Compound  Functional  Remark  Result
glassy Ga₂₄Sb₁₈Se₅₈ (at.%)  r2SCAN+rVV10  a learned potential made the glass  volumetric mass density 4.946 g/cc; Young's modulus 26.8 GPa; average coordination number 2.95; mean bond length ⟨d⟩ 2.520 Å; E_form -0.429 eV/atom
glassy As₃₃Sb₁₈S₄₉ (at.%)  HSE06  a learned potential made the glass  calculated Eg (without band tails) 2.21 eV
glassy Si₀.₆₃B₀.₃₇O₀.₆₉N₀.₇₅  r2SCAN+rVV10  a learned potential made the glass  volumetric mass density 2.433 g/cc; Young's modulus 124 GPa; average coordination number of the cations 3.60; mean bond length ⟨d⟩ 1.612 Å; E_form -1.77 eV/atom
glassy Al₂O₃–HfO₂–ZrO₂–TiO₂ (14.9 mol% Al₂O₃, 28.7 mol% HfO₂, 28.7 mol% ZrO₂, 27.6 mol% TiO₂)  r2SCAN with HSE06's shift  a learned potential made the glass  calculated Tauc band gap 4.40 eV; refractive index (633 nm) 2.115
glassy Ta₂O₅–La₂O₃–Al₂O₃–HfO₂ (76.2 mol% Ta₂O₅, 8.6 mol% La₂O₃, 5.7 mol% Al₂O₃, 9.5 mol% HfO₂)  r²SCAN  a learned potential made the glass  static dielectric constant 17.5
glassy Si₀.₆₇B₀.₃₃O₁.₃₈N₀.₃  r2SCAN with HSE06's shift  a learned potential made the glass  calculated Tauc band gap 5.85 eV; refractive index (633 nm) 1.552
amorphous In48Ga38Sn14 oxide  r²SCAN  a learned potential made the glass  static dielectric constant 15.2
amorphous Sn44Zn29In27 oxide  r2SCAN+rVV10  a learned potential made the glass  volumetric mass density 6.467 g/cc; Young's modulus 115 GPa; average coordination number of the cations 5.34; mean bond length ⟨d⟩ 2.076 Å; E_form -1.72 eV/atom
glassy In₂O₃–ZrO₂–Ga₂O₃ (39.7 mol% In₂O₃, 41.3 mol% ZrO₂, 19 mol% Ga₂O₃)  r2SCAN with HSE06's shift  a learned potential made the glass  refractive index (633 nm) 2.063
glassy Ge₃₃Si₃₇Te₃₀ (at.%)  r2SCAN with HSE06's shift  a learned potential made the glass  refractive index (1550 nm) 4.146
melt-quenched amorphous Ti₃₇Zr₂₇Si₁₆B₂₀ (at.%)  r²SCAN  a learned potential made the glass  volumetric mass density 5.109 g/cc; average coordination number 11.4; mean bond length ⟨d⟩ 2.814 Å; E_form -0.399 eV/atom
glassy Ge₂₆Si₁₉Se₅₅ (at.%)  r2SCAN with HSE06's shift  a learned potential made the glass; this method failed a lab check: Tauc gap, between like materials  calculated Tauc band gap 1.45 eV
glassy Al₂O₃–SiO₂–P₂O₅ (43.1 mol% Al₂O₃, 46.2 mol% SiO₂, 10.8 mol% P₂O₅)  r²SCAN  a learned potential made the glass  static dielectric constant 5.89
glassy In₂O₃–Al₂O₃–Ga₂O₃–SnO₂ (31.6 mol% In₂O₃, 22.8 mol% Al₂O₃, 21.1 mol% Ga₂O₃, 24.6 mol% SnO₂)  r2SCAN+rVV10  a learned potential made the glass  volumetric mass density 5.635 g/cc; Young's modulus 124 GPa; average coordination number of the cations 5.15; mean bond length ⟨d⟩ 2.000 Å; E_form -2.19 eV/atom
amorphous Ge15Te85  r2SCAN+rVV10  a learned potential made the glass  volumetric mass density 5.548 g/cc; Young's modulus 19.2 GPa; E_form 0.0931 eV/atom
glassy Si₀.₆₈Ca₀.₃₂O₀.₅₂N₀.₇₈  r2SCAN with HSE06's shift  a learned potential made the glass  calculated Tauc band gap 4.90 eV; refractive index (633 nm) 1.882